DFT results

GdScO2 (R-3m, #166), (01-12) facet; r2SCAN meta-GGA; surface energy: 0.89 J m⁻²
Sr5Bi2Te2 (P21, #4), neutral Te vacancy; r2SCAN+rVV10; vacancy-induced Δμ_tot: 0.00 μB
Nd2SeS2 (Pnma, #62); HSE06+D3; average volume per atom: 23.5 A^3/atom
Mg3Sc7N9 (Amm2, #38); r2SCAN meta-GGA; crystallographic density Dx: 3.81 g/cc; ΔE vs. competing phases: 123 meV per atom; E_coh: 5.75 eV per atom
NiAl3V4O16 (P-1, #2); r2SCAN+U (remark: the magnetic order is undecided); largest atomic magnetic moment: 1.00 μB
YScAl (P63/mmc); r2SCAN meta-GGA; crystallographic density Dx: 3.70 g/cc; ΔE vs. competing phases: 21 meV per atom; E_coh: 4.25 eV per atom; DOS at EF: 0.98 per eV per atom
Pd4Hg5Sb (Cmmm, #65); r2SCAN meta-GGA; net magnetization: 0.00 μB per atom
LiTi9Ta4NS25 (P3, #143), (0001) facet, slab: large; RPBE (remark: relaxed again to a c axis 13% longer than its try's); E_ads(H) from RPBE: -0.14 eV; RPBE Ead(OH): 1.03 eV; RPBE ΔΔE_ads (H − OH): -1.17 eV
B2S2O9 (C2); r2SCAN+rVV10; exfoliation energy: 14.9 meV/Å^2; exfoliation energy without dispersion correction: 1.7 meV/Å^2
AlRhO3 (R3c, #161); HSE06 hybrid DFT; computed electronic band gap: 3.65 eV
ordered GeSe0.5S0.5 (P21/m, #11), (1 0 3) facet; r2SCAN+rVV10; surface energy: 0.33 J m⁻²
Ni (Fm-3m), (110) surface; r2SCAN meta-GGA; surface energy: 2.54 J m⁻²; vs experiment: Ni (Fm-3m): mean surface energy 1.81 J/m² (at the melting point)